Simulation summary

HSE06@PBE predicts that the orthorhombic Ga1 In2 P3 (100) surface [Imm2, No. 44] (6.0 Å film) has an electron affinity of 4.5 eV.